DFT results

Task: estimate the rev-vdW-DF2 result for Si(CH3)(OCH(CH2N(CH3)2)(CH3)) adsorbed on Cu(111).
Answer: shortest interfacial Si–Cu bond, adsorbate Si to surface Cu 2.33 Å, C–Si bond length in the adsorbate 1.89 Å, Si–O bond length in the adsorbate 1.68 Å, O–C bond length in the adsorbate 1.42 Å, carbon–carbon bond length in the adsorbate 1.52 Å and C–N bond length in the adsorbate 1.48 Å